Calculated properties

Crystal  System  Method  Remark  Fermi-contact hyperfine coupling a for silicon-29 [MHz]  ²⁹Si anisotropic hyperfine parameter b (with A∥ = a + 2b) [MHz]
c-silicon  substitutional Pt atom, charge +1, spin 1/2, about C3v symmetry, nucleus: Si with 3 Si at 2.35 to 2.36 Å and 1 Pt at 2.37 Å, with the most spin  DD-PBE0 on HSE06 geometries  the isotropic part lacks core polarization  -64.1  -25.8